First-principles data

V-substituted Si3Ge (P-4m2, 2.08% of Si atoms replaced, dopant density 7.5×10²⁰ cm⁻³) (ordered alloy, neutral dopants (periodic supercell), site neighbored by 2 Si and 2 Ge, pristine r2SCAN lattice, site symmetry mm2, spin-orbit coupling excluded) was studied in r²SCAN (remark: not checked against measurements; another form is close in energy, and other methods may prefer it), where its minority-channel V d-level centroid in the conduction band, E − E_VBM equals 1.50 eV, its E − EV at the bottom of the minority-spin V d conduction-band level equals 0.75 eV, its top of the minority-spin-channel V d band inside the conduction band, referenced to the VBM equals 2.97 eV, its occupied fraction of the V d-derived minority-spin level inside the conduction band equals 0.0 % and its minority-spin V d conduction-band level weight on V equals 48 %. Within r²SCAN, ZnO (P63mc) with V on 1.39% of the Zn sites (5.9×10²⁰ cm⁻³) (periodic array of neutral dopants, at the undoped r2SCAN lattice, no spin-orbit coupling) (remark: not checked against measurements) is found to have a minority-channel V d-level centroid in the conduction band, E − E_VBM of 4.54 eV, an E − EV at the bottom of the minority-spin V d conduction-band level of 4.17 eV, a top of the minority-spin-channel V d band inside the conduction band, referenced to the VBM of 4.76 eV, an occupied fraction of the V d-derived minority-spin level inside the conduction band of 0.0 % and a minority-spin V d conduction-band level weight on V of 63 %.